At the DFT (r2SCAN) level, tetragonal Ca₂Au₃GaAl₄ (P-4m2) (remark: metallic, and in good metals electrons carry most of the heat) shows a bulk modulus divided by modulus of rigidity of 3.34, a longitudinal sound velocity of 4.09 km/s, a speed of sound (transverse waves) of 1.89 km/s, a v_m of 2.13 km/s, a Debye temperature of 234 K and a lower limit of lattice thermal conductivity of 0.60 W/mK. According to DFT (r2SCAN), orthorhombic Pb₂TiO₄ (Pnma) has a D_calc of 7.02 g/cm³.